Computed values

formula & space group & functional & remark & energy relative to the P4mm ordering [meV per atom] \\
\hline
rhenium aluminum gallium silicide Re2AlGaSi2 & #11 & PET-OMAD-S (machine-learned potential) & - & 5.370 \\
monoclinic LuScNb$_{2}$Si$_{2}$ & P2$_{1}$/m, #11 & HSE03 & doubtful: it includes the strain energy of another functional's geometry & -3.838 \\